Computed values

When FeMn2Ni (space group P4/mmm, tetragonal) (at the lattice parameters of FePt2Ni) is calculated with r2SCAN, the computed Eg is 0.00 eV.
We ran PBE0 on La4LuSc3O12 (space group P-1, triclinic) and found that its computed Eg is 6.62 eV.
When Mg4S2SeTe (space group P3m1) is calculated with GW (G₀W₀@PBE), the computed Eg is 2.60 eV.
When HfTiZr2S8 (space group C2/m, monoclinic) is calculated with PBE, the computed Eg is 0.16 eV.
We ran PBEsol on BaLa3Sb3S (space group P-6m2, hexagonal) (pressurized to 3 GPa) and found that its computed Eg is 0.26 eV.
We ran RPBE on InYAl2N4 (space group P-42m, tetragonal) and found that its computed Eg is 1.29 eV.
We ran HSE06@PBE on R-niobia and found that its computed Eg is 4.08 eV. Experimentally, Nb2O5 (phase not stated) has a band gap of 3.4 eV (n-type).
We ran optB88-vdW on A15 Nb3Pt (space group Pm-3n) (-1% biaxial strain in the (001) plane) and found that its computed Eg is 0.00 eV. In the lab, unstrained Nb3Pt (A15, Pm-3n) shows a band gap of 0 eV (a metal, no gap).